Calculated properties

- InV2FeN (space group P4/mmm): DFT (PBEsol) ΔHf -0.4 eV atom⁻¹
- Cu4Si (space group I4/m): OFR2 (remark: doubtful: it includes the strain energy of another functional's geometry) ΔHf 0.0 eV atom⁻¹
- HgS (space group P3121): PET-OMAD-S (machine-learned potential) (remark: doubtful: it includes the strain energy of another functional's geometry) ΔHf -0.1 eV atom⁻¹ [expt.: formation enthalpy = -58.2 kJ/mol (298 K, red form)]
- Sn3NiCr2 (space group Cmmm): BEEF-vdW ΔHf 0.1 eV atom⁻¹
- CoRu3 (space group Immm): r2SCAN meta-GGA ΔHf 0.3 eV atom⁻¹
- Zn2PdY3 (space group P4/mmm): PET-OMat-S (machine-learned potential) ΔHf -0.6 eV atom⁻¹
- Mg3ZnSe3Te (space group Pm): DFT (PBEsol) ΔHf -1.0 eV atom⁻¹
- Sn2Cr (space group P6222): AM05 (remark: doubtful: it includes the strain energy of another functional's geometry) ΔHf 0.4 eV atom⁻¹
- MgHg4S5 (space group P3m1), P3m1 order with 20% unlike pairs: SevenNet-0+D3(BJ) (machine-learned potential) ΔHf -0.5 eV atom⁻¹
- ZrCaSiGeO7 (space group P1): MACE-MPA-0+D3(BJ) (machine-learned potential) ΔHf -3.0 eV atom⁻¹
- AgLaO3 (space group Ama2): WC (remark: doubtful: it includes the strain energy of another functional's geometry) ΔHf -1.9 eV atom⁻¹
- Li5NBr2 (space group Immm): DFT (PBEsol) ΔHf -1.1 eV atom⁻¹
- GaPt2RhSc4 (space group R-3m): r2SCAN meta-GGA ΔHf -1.1 eV atom⁻¹
- BiCu3 (space group I4/mmm): PET-OMat-S (machine-learned potential) ΔHf 0.3 eV atom⁻¹
- Zr5S6Te4 (space group P3m1): r2SCAN+D3(BJ) ΔHf -1.5 eV atom⁻¹
- Ta4MoIr3 (space group I4/mmm): r2SCAN meta-GGA ΔHf -0.4 eV atom⁻¹
- In4AuNi2 (space group R-3m): HSE06 hybrid DFT (remark: doubtful: it includes the strain energy of another functional's geometry) ΔHf -0.2 eV atom⁻¹
- Ti4CoRh (space group P4/mmm): MACE-MPA-0 (machine-learned potential) ΔHf -0.4 eV atom⁻¹
- SnBr2 (space group Pnma): PET-MAD-S 1.6 (machine-learned potential) (remark: doubtful: it includes the strain energy of another functional's geometry) ΔHf -0.9 eV atom⁻¹ [expt.: formation enthalpy = -266.1 kJ/mol (298 K)]
- Sn3Sb2Se6 (space group P-31m): SOGGA (remark: doubtful: it includes the strain energy of another functional's geometry) ΔHf -0.3 eV atom⁻¹
- Au4AgPt2Ru (space group R-3m): GAM (remark: doubtful: it includes the strain energy of another functional's geometry) ΔHf 0.2 eV atom⁻¹
- Ru3Mo3Nb2 (space group Cmmm): PET-OMat-S (machine-learned potential) ΔHf 0.0 eV atom⁻¹
- WPt2Cd (space group P4/mmm): PET-OMat-S (machine-learned potential) ΔHf -0.3 eV atom⁻¹
- In2Te3 (space group Imm2): rVV10 ΔHf -0.3 eV atom⁻¹ [expt.: In2Te3 (β, F-43m): formation enthalpy = -199 kJ/mol, or -0.412 eV/atom]